Calculations on the reaction SiH2(g) + Cl* → SiH2Cl* (insertion in a surface bond) at a surface Si atom on chlorine-passivated silicon (110) surface (periodic surface cell, 1.25 nm²) with transition-state theory on rev-vdW-DF2//r²SCAN+rVV10 (remark: not checked against measurements; includes the strain of a crowded layer) yield a log10[k(400 °C)/s⁻¹], starting from the adsorbed state of 8.3, a log10[k(600 °C)/s⁻¹], starting from the adsorbed state of 9.0, a log10[k(800 °C)/s⁻¹], starting from the adsorbed state of 9.4 and a log10[k(1000 °C)/s⁻¹], starting from the adsorbed state of 9.7.